Computed values

ZrNbAl [#194] was studied in HSE06, where its bulk modulus equals 139 GPa.